Calculated properties

When the gas-phase protolysis SiBr3F + HF → SiBr2F2 + HBr is calculated with transition-state theory with Eckart tunneling on ωB97M-V//ωB97X-D3(BJ) (remark: this method missed its lab check on rates), the log10 of the per-collision reaction probability at 100 °C in the high-pressure limit is -19.2, the log10 of the per-collision reaction probability at 200 °C in the high-pressure limit is -16.0, the log10 of the per-collision reaction probability at 300 °C in the high-pressure limit is -13.9 and the log10 of the per-collision reaction probability at 400 °C in the high-pressure limit is -12.5.
When the gas-phase oxidative addition Ir(hfac)(CO)₂ + Si₂H₆ → Ir(SiH₃)₂(hfac)(CO)₂, hfac = 1,1,1,5,5,5-hexafluoropentane-2,4-dionate (hfac: hexafluoroacetylacetonate) is calculated with transition-state theory with Eckart tunneling on ωB97M-V//ωB97X-D3(BJ) (remark: this method missed its lab check on rates; may be far slower at low pressure), the log10 of the per-collision reaction probability at 100 °C in the high-pressure limit is -15.8, the log10 of the per-collision reaction probability at 200 °C in the high-pressure limit is -13.6, the log10 of the per-collision reaction probability at 300 °C in the high-pressure limit is -12.2 and the log10 of the per-collision reaction probability at 400 °C in the high-pressure limit is -11.2.
We ran transition-state theory with Eckart tunneling on ωB97M-V//ωB97X-D3(BJ) on the gas-phase insertion SiCl(CH3)3 + SiF2 → CH3SiCl(CH3)SiF2CH3 (remark: this method missed its lab check on rates; may be far slower at low pressure) and found that its log10 of the per-collision reaction probability at 100 °C in the high-pressure limit is -27.5, its log10 of the per-collision reaction probability at 200 °C in the high-pressure limit is -22.9, its log10 of the per-collision reaction probability at 300 °C in the high-pressure limit is -19.8 and its log10 of the per-collision reaction probability at 400 °C in the high-pressure limit is -17.7.
When the gas-phase reaction HfCpCl3 + B(OH)(OSiH3)2 → Hf(OB(OSiH3)2)Cl3 + CpH (second reactant: a molecular model of boron's hydroxyl; surface modeled: silica) is calculated with transition-state theory with Eckart tunneling on ωB97M-V//ωB97X-D3(BJ) (remark: not checked against measurements; another of the model's groups binds in the highest saddle, which may lie too low; part of the path wasn't followed, so the barrier may be higher), the log10 of the per-collision reaction probability at 100 °C in the high-pressure limit is -16.0, the log10 of the per-collision reaction probability at 200 °C in the high-pressure limit is -14.3, the log10 of the per-collision reaction probability at 300 °C in the high-pressure limit is -13.2 and the log10 of the per-collision reaction probability at 400 °C in the high-pressure limit is -12.3.
When the gas-phase ligand-exchange reaction SiHCl₂CH₃ + Al(CH₃)₃ → SiHCl(CH₃)₂ + Al(CH₃)₂Cl is calculated with transition-state theory with Eckart tunneling on ωB97M-V//ωB97X-D3(BJ) (remark: not checked against measurements), the log10 of the per-collision reaction probability at 100 °C in the high-pressure limit is -16.3, the log10 of the per-collision reaction probability at 200 °C in the high-pressure limit is -14.2, the log10 of the per-collision reaction probability at 300 °C in the high-pressure limit is -12.8 and the log10 of the per-collision reaction probability at 400 °C in the high-pressure limit is -11.8.
When the protolytic elimination of CH₄ from Al(CH₃)₂Cl + HBr to form Al(CH₃)BrCl in the gas phase is calculated with transition-state theory with Eckart tunneling on ωB97M-V//ωB97X-D3(BJ) (remark: this method missed its lab check on rates), the log10 of the per-collision reaction probability at 100 °C in the high-pressure limit is -5.6, the log10 of the per-collision reaction probability at 200 °C in the high-pressure limit is -5.3, the log10 of the per-collision reaction probability at 300 °C in the high-pressure limit is -5.0 and the log10 of the per-collision reaction probability at 400 °C in the high-pressure limit is -4.8.
When the gas-phase ligand-exchange reaction TaI₅ + SiCl₄ → TaClI₄ + SiCl₃I is calculated with transition-state theory with Eckart tunneling on ωB97M-V//ωB97X-D3(BJ) (remark: not checked against measurements), the log10 of the per-collision reaction probability at 100 °C in the high-pressure limit is -19.2, the log10 of the per-collision reaction probability at 200 °C in the high-pressure limit is -16.4, the log10 of the per-collision reaction probability at 300 °C in the high-pressure limit is -14.6 and the log10 of the per-collision reaction probability at 400 °C in the high-pressure limit is -13.3.
We ran transition-state theory with Eckart tunneling on ωB97M-V//ωB97X-D3(BJ) on the protolytic elimination of HBr from WBr₃I₂ + HI to form WBr₂I₃ in the gas phase (remark: this method missed its lab check on rates; strong spin-orbit coupling is left out) and found that its log10 of the per-collision reaction probability at 100 °C in the high-pressure limit is -8.4, its log10 of the per-collision reaction probability at 200 °C in the high-pressure limit is -7.6, its log10 of the per-collision reaction probability at 300 °C in the high-pressure limit is -7.0 and its log10 of the per-collision reaction probability at 400 °C in the high-pressure limit is -6.6.